Formula & Case & Functional & Remark & Result \\
\hline
gaseous Bi(NMe2)3 & name: tris(dimethylamido)bismuth & B2GP-PLYP-D3(BJ)//ωB97X-D3(BJ) & not checked against measurements & vertical IE 7.22 eV; adiabatic ionisation energy 6.85 eV; EA_adiab 0.11 eV; anion vertical electron detachment energy (VEDE) 1.51 eV \\
gaseous TaH2Cl & name: chlorodihydridotantalum & r2SCAN-D4//ωB97X-D3(BJ) & not checked against measurements & vertical IE 8.08 eV; adiabatic ionisation energy 7.74 eV; vertical EA 0.97 eV \\
gaseous ReI2 & name: rhenium diiodide & r2SCAN-D4//ωB97X-D3(BJ) & not checked against measurements & vertical IE 8.21 eV; adiabatic ionisation energy 8.19 eV; EA_adiab 2.02 eV \\
gaseous RuHCl3 & name: trichlorohydridoruthenium & B2GP-PLYP-D3(BJ)//ωB97X-D3(BJ) & not checked against measurements; a ground state's spin is unsure & vertical IE 9.31 eV; adiabatic ionization potential with rearrangement of the cation 9.60 eV \\
gaseous Ge(OH) & name: hydroxogermanium & B2GP-PLYP-D3(BJ)//ωB97X-D3(BJ) & not checked against measurements & vertical IE 7.08 eV; adiabatic ionisation energy 6.82 eV; vertical EA 0.42 eV; EA_adiab 0.55 eV; anion vertical electron detachment energy (VEDE) 0.64 eV \\
gaseous SiPh & name: phenylsilicon & CCSD(T)//ωB97X-D3(BJ) & not checked against measurements & vertical IE 6.76 eV; adiabatic ionisation energy 6.60 eV; vertical EA 1.14 eV; EA_adiab 1.24 eV; anion vertical electron detachment energy (VEDE) 1.21 eV \\
gaseous SnF & name: tin monofluoride & PBE0-D3(BJ)//ωB97X-D3(BJ) & not checked against measurements & vertical IE 7.34 eV; adiabatic ionisation energy 7.29 eV; vertical EA 1.09 eV; EA_adiab 1.15 eV; anion vertical electron detachment energy (VEDE) 1.21 eV \\
gaseous HfClBr & name: bromochlorohafnium & B2GP-PLYP-D3(BJ)//ωB97X-D3(BJ) & not checked against measurements & vertical IE 7.97 eV; adiabatic ionisation energy 7.39 eV; vertical EA 1.32 eV; EA_adiab 1.39 eV; anion vertical electron detachment energy (VEDE) 1.50 eV \\